Simulation summary

## hafnium monocarbide [Fm$\bar{3}$m], Pd interstitial migration
r2SCAN meta-GGA results
Bader charge on Pd at the saddle point: -0.39 e
local magnetic moment on Pd in the transition state: 0 Bohr magnetons
saddle-point relaxation volume: 25.7 Å³
shortest Pd–C separation in the transition-state geometry: 1.98 Å
shortest Pd–Hf separation in the transition-state geometry: 2.23 Å

## interstitial Pd in amorphous Ru$_{50}$Ti$_{50}$, optimized from starting points in the largest free-volume pockets, avg. over sites
r2SCAN meta-GGA results
remark: a learned potential made the glass
Bader effective charge of Pd at its stable site, positive for electron loss: -1.04 e
Bader volume of Pd at its equilibrium site: 19.0 Å³
magnetic moment of Pd at rest: 0 Bohr magnetons
relaxed NN distance around Pd: 2.47 Å

## interstitial Pd in amorphous Ta$_{75}$Si$_{25}$, optimized from starting points in the largest free-volume pockets, avg. over sites
r2SCAN meta-GGA results
remark: a learned potential made the glass
net Bader charge on Pd at the saddle point of the lowest-barrier jump: -1.25 e
atoms-in-molecules (AIM) volume of Pd at the saddle of the easiest diffusion jump: 18.7 Å³
magnetic moment on Pd at the transition state for the lowest-energy-barrier hop: 0 Bohr magnetons
nearest-neighbour distance of Pd at the saddle point of the lowest-barrier hop: 2.40 Å

## amorphous TaB$_2$ with one Ta atom replaced by Pd, avg. over sites
r2SCAN meta-GGA results
remark: a learned potential made the glass
Bader charge of Pd: -0.26 e
V$_{Bader}$(Pd): 14.9 Å³
local moment on the Pd atom: 0 Bohr magnetons
nearest-neighbor distance of Pd: 2.13 Å